BiB3S6 in R3 was studied in r²SCAN, of the electrons alone, at long wavelengths, where its birefringence equals 0.522 and its refractive index equals 2.324.

Within DFT-r2SCAN, thiospinel FeRh2S4 is found to have a formation energy of -0.59 eV per atom.

BiF in P-3m1 was studied in DFT-r2SCAN, where its net magnetic moment equals 0.00 μB per atom.

AsTeCl in C2/m was studied in rev-vdW-DF2, where its formation energy equals -0.36 eV per atom.

NbCBr in Pmmn was studied in DFT-HSE06, where its calculated band gap equals 0.00 eV.

Sc3Rh3SiP2 in P-62m was studied in DFT-PBEsol, where its formation energy equals -1.37 eV per atom.

Within DFT-HSE06, CH5B5 in P-1 is found to have a calculated least direct gap of 7.06 eV.

YZn3C in Cmcm was studied in DFT-r2SCAN, where its density equals 6.31 g/cm³, its cohesive energy equals 3.34 eV/atom and its states at Fermi level equals 0.357 per eV per atom.